Computed values

gaseous Fe(acac)2, name: bis(acetylacetonato)iron
functional: B2GP-PLYP-D3(BJ)//ωB97X-D3(BJ)
remark: this method's mean absolute error is over its lab check's limit
adiabatic electron affinity: -0.06 eV

gaseous ZrO, name: zirconium monoxide
functional: B2GP-PLYP-D3(BJ)//ωB97X-D3(BJ)
remark: this method's mean absolute error is over its lab check's limit; a ground state's spin is unsure
adiabatic electron affinity: 1.08 eV